DFT results

Crystal	System	Functional	Remark	Kinetic energy of the reflected hydrogen atom [eV]	Ratio of outgoing to incoming kinetic energy for scattered hydrogen [%]	Polar emission angle of reflected hydrogen, measured from the target normal [degrees]	Scattering angle θ of reflected hydrogen (from the direction of incidence) [degrees]
bare W(110) slab	one impact of a neutral 5 eV H atom, incidence: normal, aim offset: 0.1 Å from the highest W, impact parameters: 0.10 Å (W, top) and 1.48 Å (W, 2.1 Å below top), slab: 0 K	r²SCAN molecular dynamics	not checked against measurements; one trajectory, not a mean; leaves out the loss to the electrons, which may be larger	4.91	98.3	12	168
clean Si(100) surface with the p(2×2) buckled-dimer reconstruction	one impact of a neutral 12 eV H atom, incident along the normal, aimed at a point 0.1 Å from the middle of the widest gap between the top atoms, on a line that passes 2.00 Å from Si 1.4 Å below the top and 0.10 Å from Si 2.7 Å below the top, slab at 0 K	r²SCAN molecular dynamics	not checked against measurements; one trajectory, not a mean	10.15	84.6	23	157